DFT results

* 0.5 ML O(3-fold hollow)/Mo(110)-(2×1), surface Mo atom (bonded to O and 10 Mo, and to Cl of the adsorbate; 1.1 Å below the adsorbate-free surface's top heavy atom; one of 2 alike) beside reacted SiH2Cl2 (split into ClH2Si (on O) and Cl (on Mo)), surface concentration Γ = 0.89 nm⁻²: r2SCAN on r2SCAN+rVV10 geometries (remark: other products may be lower) atoms-in-molecules (AIM) charge on Mo in the ground state 0.48 e, Bader atomic charge q(Mo) in the core-hole final state, hole charge counted 0.04 e, spread of initial-state Mo 3d5/2 binding-energy shifts over like sites (maximum minus minimum) 0.06 eV
* 1T-HfS<sub>2</sub> monolayer, free-standing, with one top-side S point vacancy and one Mo atom, relaxed adsorption configuration, approached from below: r2SCAN+rVV10 Bader effective charge of Mo, positive for electron loss 0.30 e, Hirshfeld atomic spin moment, Mo 1.46 μB, M<sub>tot</sub> 2 μB, shortest Mo-S distance 2.33 angstrom, shortest Mo-Hf distance 2.85 angstrom
* clean Si(100)-p(2×2) with buckled dimers, Mo atom (in ClMoO2; bonded to 2 O and Cl, and to Si of the surface) of the adsorbed product of the step MoO2Cl2 → MoO2Cl* + Cl*, surface concentration Γ = 0.85 nm⁻²: r2SCAN on r2SCAN+rVV10 geometries (remark: the product may have lower forms; less sure, as electrons probably drifted into a level that the hole pulls down) Bader atomic charge q(Mo) in the core-hole final state, hole charge counted 1.38 e, local spin magnetic moment on Mo in the core-hole state -0.05 μB, screening electrons gained by the adsorbate with the core hole (Bader count, which overstates charge transfer) 1.01